Relaxed structures from a DFT study of the aqueous equilibrium [In(C3H4N2)2(H2O)4]³⁺ ⇌ [In(C3H4N2)2(OH)(H2O)3]²⁺ + H⁺; ligand, in any protonation state: pyrazole

They can include metastable forms and fragments. Learned potentials proposed many of the starting structures.

A dissolved species (6 C, 15 H, 1 In, 4 N and 4 O atoms, charge +2, singlet), relaxed in B3LYP-D4 in a continuum of water:
30
pbc="F F F"
In 0.64 0.401 -0.882
C -0.5 1.659 3.105
C 0.495 0.78 3.524
C 1.046 0.265 2.342
N 0.426 0.8 1.28
N -0.507 1.641 1.761
H -1.194 2.289 3.659
H 0.779 0.544 4.546
H 1.847 -0.459 2.202
C -2.071 -2.882 -1.637
C -2.302 -2.896 -0.263
C -1.508 -1.857 0.25
N -0.846 -1.257 -0.748
N -1.197 -1.889 -1.881
H -2.461 -3.499 -2.444
H -2.954 -3.568 0.289
H -1.38 -1.515 1.276
O 2.351 -1.012 -0.385
O 2.082 2.16 -0.98
O -0.997 2.014 -1.033
O 0.777 -0.003 -2.904
H -1.101 2.157 1.109
H -0.788 -1.569 -2.763
H 2.679 -1.476 -1.174
H 3.132 -0.595 0.018
H 2.735 2.087 -1.697
H 2.596 2.32 -0.169
H -0.72 2.831 -1.482
H -1.801 1.716 -1.493
H 0.743 0.814 -3.424

A dissolved species (6 C, 17 H, 1 In, 4 N and 5 O atoms, charge +2, singlet), relaxed in B3LYP-D4 in a continuum of water:
33
pbc="F F F"
In 0.911 -0.196 -0.466
C -2.815 -1.315 -2.469
C -3.484 -0.796 -1.365
C -2.467 -0.358 -0.497
N -1.27 -0.597 -1.041
N -1.496 -1.174 -2.232
H -3.176 -1.768 -3.39
H -4.559 -0.744 -1.21
H -2.539 0.113 0.482
C -0.471 0.871 3.475
C -0.136 2.168 3.094
C 0.372 2.045 1.792
N 0.344 0.758 1.416
N -0.168 0.061 2.446
H -0.896 0.471 4.393
H -0.245 3.076 3.679
H 0.751 2.806 1.114
O 1.389 -1.236 -2.176
O 2.744 -1.131 0.755
O 2.703 1.312 -0.602
O 0.204 1.86 -1.536
O 0.245 -2.187 0.753
H 2.159 -0.841 -2.611
H 0.345 1.81 -2.497
H 2.534 2.062 -1.196
H -0.431 -2.74 0.329
H 3.296 -0.472 1.208
H -0.689 -1.435 -2.805
H -0.274 -0.952 2.356
H -0.749 2.019 -1.433
H 0.983 -2.779 0.973
H 3.531 0.909 -0.912
H 3.354 -1.617 0.175

A dissolved species (6 C, 13 H, 1 In, 4 N and 3 O atoms, charge +2, singlet), relaxed in B3LYP-D4 in a continuum of water:
27
pbc="F F F"
In -0.303 -0.872 -0.839
C 2.03 2.636 -1.668
C 3.112 1.823 -1.34
C 2.553 0.577 -1.032
N 1.217 0.636 -1.166
N 0.919 1.891 -1.552
H 1.972 3.68 -1.973
H 4.164 2.098 -1.326
H 3.032 -0.35 -0.725
C -2.199 -0.965 3.044
C -1.288 0.051 3.322
C -0.561 0.224 2.136
N -1.006 -0.633 1.204
N -1.998 -1.346 1.77
H -2.966 -1.439 3.654
H -1.169 0.591 4.257
H 0.25 0.911 1.903
O -1.017 -2.287 -2.102
O 1.312 -2.336 -0.214
O -1.747 0.794 -1.53
H -0.056 2.151 -1.714
H -2.491 -2.066 1.243
H -1.818 -1.959 -2.541
H 1.697 -2.183 0.666
H 1.006 -3.26 -0.212
H -2.199 0.601 -2.369
H -2.447 1.029 -0.896

A dissolved species (6 C, 15 H, 1 In, 4 N and 4 O atoms, charge +2, singlet), relaxed in B3LYP-D4 in a continuum of water:
30
pbc="F F F"
In -0.671 0.481 -0.309
C -0.127 -0.506 3.71
C -0.673 -1.771 3.416
C -0.98 -1.706 2.058
N -0.635 -0.479 1.604
N -0.109 0.262 2.614
H 0.249 -0.121 4.659
H -0.822 -2.61 4.093
H -1.419 -2.446 1.391
C 2.112 -1.116 -0.576
C 3.207 -1.292 -1.435
C 2.946 -0.468 -2.527
N 1.768 0.139 -2.295
N 1.249 -0.242 -1.114
H 1.9 -1.567 0.392
H 4.072 -1.933 -1.285
H 3.506 -0.272 -3.439
O -0.67 1.787 -2.139
O -2.718 1.367 0.028
O 0.294 2.148 0.857
O -1.791 -1.083 -1.439
H 1.269 0.815 -2.874
H -1.45 1.693 -2.714
H -0.577 2.739 -1.962
H -2.892 2.187 -0.467
H -2.905 1.573 0.96
H 0.262 1.688 1.764
H -0.247 2.952 0.929
H -1.419 -1.331 -2.304
H -2.731 -0.888 -1.595

A dissolved species with 12 outer waters (6 C, 39 H, 1 In, 4 N and 16 O atoms, charge +2, singlet), relaxed in B3LYP-D4 in a continuum of water:
66
pbc="F F F"
In 0.374 -0.518 0.229
C 0.146 0.06 4.572
C 0.979 -1.055 4.602
C 1.184 -1.383 3.254
N 0.516 -0.526 2.465
N -0.111 0.34 3.282
H -0.275 0.672 5.367
H 1.382 -1.558 5.476
H 1.764 -2.191 2.816
C -2.611 -3.752 -0.207
C -2.483 -3.831 1.178
C -1.568 -2.819 1.51
N -1.173 -2.173 0.402
N -1.81 -2.759 -0.628
H -3.215 -4.32 -0.912
H -2.977 -4.526 1.852
H -1.18 -2.534 2.484
O 1.993 -2.088 0.294
O 1.887 1.154 0.447
O -1.253 0.983 0.319
O 0.482 -0.493 -1.878
H -0.65 1.156 2.935
H -1.758 -2.352 -1.581
H 2.196 -2.339 -0.641
H 2.835 -1.664 0.624
H 2.404 1.41 -0.362
H 1.507 2.001 0.799
H -0.98 1.831 -0.123
H -2.05 0.684 -0.21
H 0.654 0.412 -2.213
O 4.615 -0.602 -1.791
H 5.416 -0.792 -2.302
H 3.916 -1.222 -2.118
O -0.693 3.251 -1.07
H -1.619 3.284 -1.413
H -0.126 2.913 -1.804
O -3.288 2.985 -1.923
H -3.432 2.048 -1.653
H -3.96 3.495 -1.447
O 2.449 -2.126 -2.38
H 1.664 -1.492 -2.34
H 2.274 -2.767 -3.084
O -1.782 -1.196 -2.927
H -1.73 -1.414 -3.868
H -0.864 -0.888 -2.633
O -3.32 0.306 -1.208
H -2.91 -0.244 -1.915
H -3.921 -0.286 -0.696
O -1.32 2.843 2.927
H -2.124 2.898 2.389
H -0.606 3.193 2.345
O 4.157 -0.65 0.971
H 4.477 -0.605 0.042
H 3.595 0.141 1.066
O 0.738 3.5 1.206
H 0.231 3.621 0.368
H 1.3 4.284 1.303
O 3.404 1.813 -1.691
H 3.933 0.983 -1.813
H 4.043 2.524 -1.528
O 0.997 2.112 -2.895
H 1.937 2.101 -2.596
H 1.014 2.278 -3.849
O -4.922 -1.321 0.335
H -5.371 -0.817 1.032
H -4.381 -1.971 0.812

A dissolved species with 12 outer waters (6 C, 41 H, 1 In, 4 N and 17 O atoms, charge +2, singlet), relaxed in B3LYP-D4 in a continuum of water:
69
pbc="F F F"
In -0.331 0.492 0.236
C -3.678 -0.912 -2.272
C -4.514 -0.671 -1.185
C -3.66 -0.185 -0.174
N -2.404 -0.135 -0.623
N -2.431 -0.574 -1.888
H -3.877 -1.293 -3.272
H -5.588 -0.83 -1.131
H -3.892 0.13 0.842
C -1.991 1.585 4.098
C -2.185 2.827 3.498
C -1.74 2.66 2.178
N -1.308 1.403 1.998
N -1.465 0.766 3.172
H -2.19 1.228 5.106
H -2.594 3.725 3.952
H -1.705 3.368 1.356
O 0.407 -0.429 -1.476
O 1.269 -0.029 1.866
O 1.409 2.13 0.111
O -1.14 2.412 -0.873
O -0.853 -1.549 1.187
H 1.076 0.083 -1.969
H -0.528 2.768 -1.554
H 1.311 2.709 -0.679
H -1.315 -2.225 0.63
H 1.589 0.785 2.316
H -1.542 -0.639 -2.389
H -1.209 -0.227 3.313
H -2.042 2.411 -1.274
H -0.145 -2.028 1.671
H 2.278 1.674 -0.033
H 2.063 -0.519 1.539
O 3.373 -1.464 0.862
H 4.057 -1.719 1.499
H 2.975 -2.311 0.537
O 0.986 -3.146 2.585
H 1.714 -2.601 2.923
H 1.336 -3.505 1.734
O 0.975 3.22 -2.392
H 1.319 4.057 -2.736
H 1.55 2.494 -2.751
O 1.809 2.532 2.827
H 1.612 2.704 1.881
H 1.011 2.814 3.301
O -3.628 2.677 -2.004
H -4.24 1.934 -1.882
H -3.56 2.778 -2.966
O 0.336 -2.984 -1.805
H 0.499 -3.209 -2.732
H 0.392 -1.97 -1.733
O 2.416 1.026 -2.922
H 2.876 0.71 -3.733
H 3.053 0.95 -2.178
O 3.595 0.161 -5.27
H 4.409 0.637 -5.5
H 3.855 -0.774 -5.26
O 3.736 0.858 -0.508
H 3.706 -0.024 -0.063
H 4.585 1.257 -0.264
O 2.054 -3.736 0.122
H 1.448 -3.538 -0.643
H 2.535 -4.545 -0.11
O -1.021 -1.84 4.245
H -0.395 -2.411 3.761
H -0.64 -1.749 5.132
O -1.907 -3.514 -0.367
H -2.721 -3.281 -0.838
H -1.178 -3.401 -1.027
